Simulation summary

Rh(CH₂CHCHCH)(ads) → Rh(ads) + CH₂CHCHCH(ads) on Rh(100) / optB88-vdW//rev-vdW-DF2 (remark: this method puts whole depositions too far uphill) / reaction energy for separately adsorbed reactants and products: -0.11 eV
conversion of Mo((CH₃)₃CN)2(NH₂)* to Mo((CH₃)₃CN)2* + NH₂* on the Mo/N-terminated (001) facet of β-Mo₂N / optB88-vdW//rev-vdW-DF2 (remark: this method puts whole depositions too far uphill; the program warned about an electronic state) / reaction energy for separately adsorbed reactants and products: -0.17 eV
decomposition of surface-bound HCOOH to surface-bound CHOH and O on Mo(110) with 1.8 coadsorbed CH₂CHCHCH₂ per nm², lateral cell area: 1.12 nm² / optB88-vdW//rev-vdW-DF2 (remark: not checked against measurements; the layer has a lower arrangement that the search missed) / reaction energy for separately adsorbed reactants and products: -1.11 eV
the reaction SiH2Cl2* → SiHCl2* + H* on Si-terminated Mo3Si(110) precovered with 8.9 Si per nm², 1.35 nm² cell / rev-vdW-DF2 (remark: not checked against measurements) / reaction energy for separately adsorbed reactants and products: -0.84 eV
reaction Al(MeCp)Cl* → Al(MeCp)* + Cl* on Al-terminated D023-ZrAl3(110) / rev-vdW-DF2 (remark: this method puts whole depositions too far uphill) / reaction energy for separately adsorbed reactants and products: -0.04 eV
the reaction Co(CH2CHCH2)(CO)* → Co(CH2CHCH2)* + CO* on Co/Si-terminated CoSi2(110) / optB88-vdW//rev-vdW-DF2 (remark: this method puts whole depositions too far uphill) / reaction energy for separately adsorbed reactants and products: -1.03 eV
α-cristobalite SiO₂ cut along the (101) plane and hydroxylated to 4.9 Q³ Si–OH groups per nm², etch step (*O)3SiCl + HCl(g) + H2O(g) → (*O)2SiCl2 + *OH + H2O(g) (HCl breaking the Si-O back bond, with H2O as the proton's relay), 1.63 nm² slab model / RPBE//r2SCAN+rVV10 (remark: not checked against measurements) / ΔE (separated reactants → separated products): 1.31 eV / overall reaction energy at the best site identified (reactants and products both separated): 0.56 eV / ΔE (separated reactants → adsorbed products): 1.41 eV
the reaction (EtCp)* → cyclo[C(CHCH3)CHCHCHCH]* + H* on Al-terminated NiAl(100) / RPBE//rev-vdW-DF2 (remark: not checked against measurements) / reaction energy for separately adsorbed reactants and products: -0.16 eV
Al(CH₃)₂ClF* + RuF₄* → Ru(CH₃)F₄* + Al(CH₃)ClF* step on the (110) surface of RuAl with mixed Al/Ru termination / optB88-vdW//rev-vdW-DF2 (remark: this method puts whole depositions too far uphill; an adsorbate has partly split) / reaction energy for separately adsorbed reactants and products: -0.26 eV
reaction HfHCpN* → HfCpN* + H* on Hf/N-terminated HfN(100) / optB88-vdW//rev-vdW-DF2 (remark: this method puts whole depositions too far uphill) / reaction energy for separately adsorbed reactants and products: 0.81 eV
vitreous CaMgSi₂O₆, reaction Ca-O + H2 → Ca-H + H-O of one molecule with one Ca-O bond, one representative 2.36 Å Ca–O bond, attacked Ca bonded to 6 O, leaving O bonded to 1 Si, 1 Mg and 1 Ca at 104° and 129° to the bond / PBE0-D3(BJ) on r2SCAN+rVV10 geometries (remark: the same calculation in r2SCAN+rVV10 missed its lab check on reaction energies; a learned potential made the glass; other bonds change too; the search is unsure in glasses with a metal; the attacked bond doesn't fully break) / E(product) − E(empty glass) − E(free molecule): 2.20 eV
reaction CF* → C* + F* on Ru(0001) precovered with 3.9 CN per nm², lateral cell area: 1.02 nm² / rev-vdW-DF2 (remark: not checked against measurements) / reaction energy for separately adsorbed reactants and products: 0.15 eV
non-crystalline SiOCN with 11 atom % H (represented by Si₄₀O₄₀N₁₈C₁₀H₁₄), reaction Si-C + H2S → Si-SH + H-C of one molecule with one Si-C bond, for one typical 1.88 Å Si–C bond, with the attacked Si bonded to 2 O, 1 N and 1 C, and the leaving C to 4 Si at 105°, 111° and 122° to the bond / r2SCAN+rVV10 (remark: this method missed its lab check on reaction energies; the glass is a bond-switching model) / E(product) − E(empty glass) − E(free molecule): 0.80 eV
CH₃CH₂I* → CH₃CHI* + H* on Ir(111) precovered with 1.9 hfac nm⁻², 1.61 nm² cell, hfac: hexafluoroacetylacetonate / rev-vdW-DF2 (remark: not checked against measurements) / reaction energy for separately adsorbed reactants and products: 0.15 eV
Ge(001)-(2×1):H surface, apart from the reacting sites, reaction SnCl4(g) → SnCl3* + Cl* (dissociative adsorption) at the two atoms of one dimer (bare Ge and bare Ge), lateral cell area of 2.56 nm² / r2SCAN+rVV10 (remark: not checked against measurements) / reaction energy relative to the separated reactants: -2.64 eV
CH₃CH₂CHC_ads → CH₃CHCHC_ads + H_ads on aluminum-terminated Ni₂Al₃(10-11) / RPBE//rev-vdW-DF2 (remark: not checked against measurements) / reaction energy for separately adsorbed reactants and products: 0.00 eV